compound & symmetry & observed & method & result \\
\hline
Y$_2$MnCrO$_6$ & P2$_1$/c, no. 14 & - & r2SCAN+U & ρ 5.70 g/cc \\
rhombohedral sodium hexafluorobismuthate & R-3, rhombohedral & - & PBE & ρ 3.79 g/cc; ΔE vs. competing phases -152 meV atom⁻¹; cohesive energy 3.49 eV/atom \\
Sb$_2$S$_3$ & P2$_1$/m, no. 11 & Sb2S3 (Pnma): cohesive energy 3.12 eV per atom (heats of formation); Sb2S3 (orthorhombic, Pnma): density 4.6 g/cm³ & r2SCAN+rVV10 & ρ 4.15 g/cc; ΔE vs. competing phases 44 meV atom⁻¹; cohesive energy 3.24 eV/atom \\
TaMoSe$_4$ & Pm, no. 6 & - & r2SCAN+rVV10 & ρ 7.70 g/cc; ΔE vs. competing phases -4 meV atom⁻¹; cohesive energy 5.04 eV/atom; electronic DOS g(E$_F$) 0.06 per eV per atom \\
BaYb$_2$F$_8$ & C2/m, no. 12 & density 6.99 g/cm³ (single crystal) & PBE & ρ 6.76 g/cc; ΔE vs. competing phases -17 meV atom⁻¹; cohesive energy 5.04 eV/atom \\
RbClF$_4$ & P4/mmm, no. 123 & - & r2SCAN+rVV10 & ρ 2.79 g/cc; ΔE vs. competing phases 47 meV atom⁻¹; cohesive energy 2.51 eV/atom \\
Zn$_2$Al$_2$S$_5$ & R$\bar{3}$m, no. 166 & - & r2SCAN+rVV10 & ρ 3.33 g/cc; cohesive energy 3.93 eV/atom \\
Ti$_2$Ta$_4$Ni$_2$Si & I4/mcm, no. 140 & - & r2SCAN & ρ 11.55 g/cc; cohesive energy 6.51 eV/atom; electronic DOS g(E$_F$) 0.73 per eV per atom \\